{"formula": "monoclinic Si5C4Ge", "sg": "Cm", "case": "+0.5% [100] uniaxial strain", "xc": "PBE+D3", "electronic density of states near the Fermi level (within about 0.2 eV) [states/eV per atom]": 0.107}
{"formula": "NbMoO4", "case": "isolated sheet, in-plane strain: +1.2%, biaxial", "xc": "LDA", "electronic density of states near the Fermi level (within about 0.2 eV) [states/eV per atom]": 0.319}